Calculated properties

Compound; Space group; Functional; Remark; Heat of formation [eV/atom]
YIn2GaO6; #187; WC; doubtful: it includes the strain energy of another functional's geometry; -2.07
LiZnSH; R-3m; optB88-vdW; -; -0.74
AgCr4NiS8; #216; PET-OMat-S (machine-learned potential); -; -0.58
V2Ru; #139; GGA-PBEsol; -; -0.32
Co5Al2In; #139; MACE-MPA-0 (machine-learned potential); -; -0.13
Ti4RuPd; #123; MS-PBEl; -; -0.53
In2Se5; #87; MACE-MPA-0 (machine-learned potential); -; -0.34
Ba2CaLaSb2; #115; HSE; -; -0.93
InGaY4P6; #8; DFT-LDA; doubtful: it includes the strain energy of another functional's geometry; -0.86
LaNiBi; #194; DFT-LDA; -; -0.65
InGa2AlP4; #82; r²SCAN; -; -0.53
PdPt2As2; #166; MS1; -; -0.41
LiKSTe4; #82; DFT-LDA; doubtful: it includes the strain energy of another functional's geometry; -0.14
Ge4SSeTe2; #160; MACE-MPA-0 (machine-learned potential); -; -0.14
HfAl5; Cmmm; HSE; -; -0.22
Heusler MnRh2Sn; -; optB86b-vdW; doubtful: it includes the strain energy of another functional's geometry; -0.40
BaTaNbF6; #149; r²SCAN; -; -2.99
KNaRbIrH6; F-43m; DFT-LDA; -; -0.43
Ca4Cl3FAt4; #121; r2SCAN+rVV10+SOC; -; -2.22
SrCaSn2O6; #26; r²SCAN; -; -2.48
elpasolite Cs2KAlF6; -; GGA-PBEsol; -; -3.22
Y2NiZn; #38; SevenNet-l3i5 (machine-learned potential); -; -0.38
SrPtAl2; #160; GGA-PBEsol; -; -0.73
ZrAuAl; #187; GGA-PBEsol; -; -0.66